{"formula": "Th3V4O16", "sg": "P21", "xc": "r2SCAN", "density [g/cm³]": 6.18, "decomposition energy (negative if stable) [meV/atom]": 10, "cohesive energy Ec [eV/atom]": 6.74}
{"formula": "cubic germanium(II) selenide", "case": "(210) facet", "xc": "r2SCAN", "remark": "perhaps lowered by a distortion", "surface energy [J/m²]": 0.19}
{"formula": "RuInGa2", "sg": "P-421m", "xc": "r2SCAN+rVV10", "atomic volume [Å³/atom]": 19.0}
{"formula": "Lu2Mo2O7", "sg": "I41/a", "xc": "r2SCAN+U", "shear modulus [GPa]": 94, "Young's modulus E [GPa]": 244}
{"formula": "Pd2Be17", "sg": "P-6m2", "case": "(0001) facet", "xc": "r2SCAN", "surface energy [J/m²]": 1.87}
{"formula": "Mg4Ga2SiB2", "sg": "P-6m2", "xc": "r2SCAN", "atomic volume [Å³/atom]": 15.6}
{"formula": "Ba4Pb3Ti4Nb4O24", "sg": "P-43m", "case": "(210) facet", "xc": "r2SCAN", "surface energy [J/m²]": 1.16}
{"formula": "chalcopyrite NaPN2", "sg": "I-42d", "xc": "HSE06", "calculated minimum direct energy gap [eV]": 6.36}
{"formula": "AgBi3", "sg": "R-3m", "case": "(10-11) facet", "xc": "r2SCAN+rVV10", "surface energy [J/m²]": 0.51}
{"formula": "BeCd2ZnAs8", "sg": "P1", "case": "(110) surface", "xc": "r2SCAN+rVV10", "surface energy [J/m²]": 0.66}
{"formula": "Ba4PdAs2", "sg": "Cc", "xc": "HSE06", "calculated VBM–CBM gap [eV]": 1.38}
{"formula": "ZnBeSe2", "sg": "P-4m2", "xc": "r2SCAN", "density [g/cm³]": 4.85, "decomposition energy (negative if stable) [meV/atom]": 27, "cohesive energy Ec [eV/atom]": 3.45}
{"formula": "NaAgSb2", "sg": "Pna21", "xc": "HSE06", "calculated VBM–CBM gap [eV]": 0.87}
{"formula": "Hf2Si3", "sg": "Pmmn", "case": "(113) facet", "xc": "r2SCAN+rVV10", "electron work function [eV]": 4.01}
{"formula": "Bi13O20", "sg": "P23", "xc": "r2SCAN, of the electrons alone, at long wavelengths", "refractive index": 2.436, "refractive index anisotropy (Δn)": 0.000}
{"formula": "(SF3)(BF4)", "sg": "F23", "xc": "optB86b-vdW", "net spin moment [μ_B/atom]": 0.00}